Simulation summary

Q: What does DFT (r2SCAN) give for Al on Si's site next to P on Si's site in 3C-SiC [F-43m] (3C polytype, charge 0, Cs symmetry)?
A: The mean separation of the defect's phosphorus atom from 4 neighbouring carbon atoms is 1.818 angstrom and the total spin magnetic moment is 0 μ_B.